Simulation summary

Compound, Symmetry, Functional, Result
PbZn4SiTeO10, Pnma, DFT-r2SCAN, number of electrons in occupied 6s states per Pb atom 1.9; centre of gravity of the occupied Pb 6s states with respect to the top of the valence band -4.96 eV; number of electrons in occupied 6p states per Pb atom 0.9; centre of gravity of the occupied Pb 6p states with respect to the top of the valence band -3.09 eV; number of electrons in occupied 3d states per Zn atom 9.9; centre of gravity of the occupied Zn 3d states with respect to the top of the valence band -4.33 eV
Sc4Bi3Te, Cmmm, r2SCAN+rVV10, number of electrons in occupied 5s states per Te atom 1.7; occupied Te 5s band centre relative to E_F -12.71 eV; number of electrons in occupied 5p states per Te atom 4.7; occupied Te 5p band centre relative to E_F -4.39 eV
Na2Tm2B2TeO10, P21/c, DFT-r2SCAN, number of electrons in occupied 5d states per Tm atom 1.2; centre of gravity of the occupied Tm 5d states with respect to the top of the valence band -2.81 eV; number of electrons in occupied 2p states per B atom 1.0; centre of gravity of the occupied B 2p states with respect to the top of the valence band -4.09 eV; number of electrons in occupied 5s states per Te atom 0.7; centre of gravity of the occupied Te 5s states with respect to the top of the valence band -9.49 eV
Ni12Pd2Ge7, P-6, DFT-r2SCAN, number of electrons in occupied 4p states per Ge atom 3.0; occupied Ge 4p band centre relative to E_F -4.53 eV
Mg5Sb3, Cm, r2SCAN+rVV10, number of electrons in occupied 5s states per Sb atom 1.8; centre of gravity of the occupied Sb 5s states with respect to the top of the valence band -9.48 eV; number of electrons in occupied 5p states per Sb atom 4.9; centre of gravity of the occupied Sb 5p states with respect to the top of the valence band -2.55 eV
TmCuPb, P63mc, DFT-r2SCAN, number of electrons in occupied 6p states per Pb atom 3.3; occupied Pb 6p band centre relative to E_F -2.90 eV
CrHf3Se6, R-3, DFT-r2SCAN, number of electrons in occupied 3d states per Cr atom 4.9; occupied Cr 3d band centre relative to E_F -1.90 eV; number of electrons in occupied 5d states per Hf atom 2.8; number of electrons in occupied 4p states per Se atom 4.6; occupied Se 4p band centre relative to E_F -4.11 eV
La2PtCu3Ge4, P-4m2, DFT-r2SCAN, number of electrons in occupied 5d states per La atom 2.3; occupied La 5d band centre relative to E_F -2.72 eV; number of electrons in occupied 4f states per La atom 0.2; occupied La 4f band centre relative to E_F -1.97 eV; number of electrons in occupied 5d states per Pt atom 9.0; occupied Pt 5d band centre relative to E_F -3.66 eV
RhBr3, C2/m, r2SCAN+rVV10, number of electrons in occupied 4d states per Rh atom 7.8; centre of gravity of the occupied Rh 4d states with respect to the top of the valence band -2.30 eV; number of electrons in occupied 4p states per Br atom 5.2; centre of gravity of the occupied Br 4p states with respect to the top of the valence band -2.88 eV
MgAg6Ge, P4/mmm, DFT-r2SCAN, number of electrons in occupied 4d states per Ag atom 9.9; occupied Ag 4d band centre relative to E_F -5.08 eV; number of electrons in occupied 4s states per Ge atom 1.8; occupied Ge 4s band centre relative to E_F -8.28 eV; number of electrons in occupied 4p states per Ge atom 3.3; occupied Ge 4p band centre relative to E_F -3.21 eV
V2MoGe6, C222, DFT-r2SCAN, number of electrons in occupied 4p states per Ge atom 2.7; occupied Ge 4p band centre relative to E_F -4.45 eV
Ni7IrPt4, P-3m1, DFT-r2SCAN, number of electrons in occupied 3d states per Ni atom 8.7; occupied Ni 3d band centre relative to E_F -2.16 eV; number of electrons in occupied 5d states per Ir atom 8.0; occupied Ir 5d band centre relative to E_F -3.78 eV; number of electrons in occupied 5d states per Pt atom 9.0; occupied Pt 5d band centre relative to E_F -3.99 eV
YMnPdSi2, I-4m2, DFT-r2SCAN, number of electrons in occupied 3p states per Si atom 3.2; occupied Si 3p band centre relative to E_F -3.59 eV
Pb2U3Se8, C2/m, r2SCAN+rVV10, number of electrons in occupied 6s states per Pb atom 1.9; occupied Pb 6s band centre relative to E_F -7.94 eV; number of electrons in occupied 6p states per Pb atom 1.5; number of electrons in occupied 6d states per U atom 2.4; number of electrons in occupied 5f states per U atom 2.9; occupied U 5f band centre relative to E_F -0.95 eV
Tl2B2S5, Cmcm, r2SCAN+rVV10, number of electrons in occupied 6s states per Tl atom 1.9; centre of gravity of the occupied Tl 6s states with respect to the top of the valence band -3.88 eV; number of electrons in occupied 6p states per Tl atom 0.9; number of electrons in occupied 2p states per B atom 2.3; number of electrons in occupied 3p states per S atom 4.3; centre of gravity of the occupied S 3p states with respect to the top of the valence band -3.07 eV
K3Ra2UO6, C2/m, r2SCAN+U, number of electrons in occupied 3p states per K atom 5.9; centre of gravity of the occupied K 3p states with respect to the top of the valence band -14.07 eV; number of electrons in occupied 6d states per U atom 1.7; centre of gravity of the occupied U 6d states with respect to the top of the valence band -3.36 eV; number of electrons in occupied 5f states per U atom 2.6; centre of gravity of the occupied U 5f states with respect to the top of the valence band -1.40 eV